* BaRb2S4Th (space group No. 10): r²SCAN+D3(BJ)-ATM+SOC calculated band gap 2.7 eV
* MoV (space group Pm-3m): HSEsol calculated band gap 0.0 eV
* CNNbZr (space group No. 51): PBEsol calculated band gap 0.0 eV
* NbVAl6 (space group P4/mmm): r2SCAN calculated band gap 0.0 eV
* Be2GeP3SbSi (space group No. 1): HSE06 calculated band gap 1.0 eV
* Ta2Li (space group P21/m), at 10 GPa: r2SCAN calculated band gap 0.0 eV
* Heusler Co2FeGe (space group No. 225), uniaxial [111] strain of -0.8%: MS0 calculated band gap 0.0 eV
* AlBN2 (space group No. 6), under biaxial strain of +2.4% in the (100) plane: DD-PBE0 calculated band gap 3.2 eV
* MgCdZn2Se4 (space group Amm2): GW (G0W0@r²SCAN) calculated band gap 2.5 eV
* AlNi2Y (space group No. 123), constrained to the ScNi2Al lattice: LDA calculated band gap 0.0 eV
* C2Hf4PSi (space group No. 187): r2SCAN calculated band gap 0.0 eV
* LaOsSi3 (space group No. 107), under biaxial strain of -3% in the (001) plane, other dimensions fixed: r2SCAN calculated band gap 0.0 eV
* GeSi4Sn3 (space group No. 25): r²SCAN+SOC calculated band gap 0.0 eV
* HfPd2Sn (space group No. 225), constrained to the LiPd2Sn lattice: r2SCAN calculated band gap 0.0 eV
* C2Hf3N2Ta (space group No. 65), constrained to the Hf3ZrC2N2 lattice: mBEEF calculated band gap 0.0 eV
* CdCs2Te2 (space group No. 72): PBEsol calculated band gap 2.0 eV